First-principles data

Calculations on V on Si's site at the I3 (T2) stacking fault on (0001) in Si (P63/mmc) (charge +1) with HSE06 on r²SCAN geometries (remark: not checked against measurements; the cell has little or no gap; the charge may not stay on the guest; the cell has no gap, so the charge may not stay on the guest) yield a segregation energy at the site closest to the fault plane (negative = bound) of 0.045 eV and a ΔE_seg (most favorable site near the fault, negative = segregation favored) of 0.020 eV.

With RPBE on rescaled rev-vdW-DF2 geometries, we obtain for the Zn_Al defect in the topmost plane of the Al-terminated (100) surface of NiAl (remark: the same calculation in rev-vdW-DF2 missed its lab check on pure metals) an energy of segregation from the corresponding site 5.7 Å deep to this site (negative if favorable) of -0.75 eV.

With PBEsol on rescaled r²SCAN geometries (VASP), we obtain for Sn on Au's site at the coherent twin boundary on (111) in Au (Fm-3m) (remark: not checked against measurements) a segregation energy at the site closest to the fault plane (negative = bound) of -0.063 eV.

With BEEF-vdW on rescaled rev-vdW-DF2 geometries, we obtain for Zr filling a single Ni vacancy 0.7 Å beneath the δ-Ni2Si(100) surface with Ni termination (axes b < a < c) (remark: the same calculation in rev-vdW-DF2 missed its lab check on pure metals; reference state: a whole plane shifted sideways, so it may depend on the slab's size) an energy of segregation from the corresponding site 3.8 Å deep to this site (negative if favorable) of -0.55 eV.

With PBEsol on r²SCAN geometries, we obtain for Sb on Pt's site at the top of the slip by 1/6[11-2] on (111) in Pt (Fm-3m) (remark: not checked against measurements) a segregation energy at the site closest to the fault plane (negative = bound) of -0.214 eV.

Calculations on Pd dopant at an Hf lattice site, cation-plane coherent TB on (111), in HfN (hafnium mononitride) (Fm-3m) with r2SCAN meta-GGA (remark: not checked against measurements; the reference site may not be converged; a lower structure may be missing) yield a segregation energy at the site closest to the fault plane (negative = bound) of 0.541 eV, a ΔE_seg (most favorable site near the fault, negative = segregation favored) of 0.282 eV and a change in fault energy per 1% of sites, estimated for a dilute random solid solution of 23.3 mJ/m².

With r²SCAN (VASP), we obtain for gallium replacing aluminum at the intrinsic stacking fault on the (111) plane in AlN (aluminum nitride) (F-43m) (charge 0) (remark: not checked against measurements) a segregation energy at the site closest to the fault plane (negative = bound) of 0.068 eV, a ΔE_seg (most favorable site near the fault, negative = segregation favored) of 0.001 eV and a change in the fault energy per 1% of sites (of the Al sites, estimated for a dilute random solution) of 2.0 mJ/m².

With BEEF-vdW on rescaled rev-vdW-DF2 geometries, we obtain for Ni/Si-terminated NiSi(111) with one Ni atom 1.7 Å below the surface replaced by Sc (axes b < a < c, Sc relaxes off the site) (remark: the same calculation in rev-vdW-DF2 missed its lab check on pure metals; a host atom moved far off its site; metastable, as a structure with a displaced host atom lies lower; reference state: metastable, as a structure with a displaced host atom lies lower) an energy of segregation from the corresponding site 4.0 Å deep to this site (negative if favorable) of -1.29 eV.

With RPBE on r²SCAN geometries, we obtain for Ti replacing Ag at the coherent twin interface with (111) twin plane in Ag (elemental silver) (Fm-3m) (remark: not checked against measurements) a segregation energy at the site closest to the fault plane (negative = bound) of 0.030 eV and a ΔE_seg (most favorable site near the fault, negative = segregation favored) of 0.003 eV.

With RPBE on rescaled rev-vdW-DF2 geometries, we obtain for Mo in place of one Co atom in the top plane of the Co/Si-terminated CoSi2(110) surface (remark: the same calculation in rev-vdW-DF2 missed its lab check on pure metals; reference state: metastable, as the impurity lies lower away from the site) an energy of segregation from the corresponding site 3.8 Å deep to this site (negative if favorable) of -0.77 eV.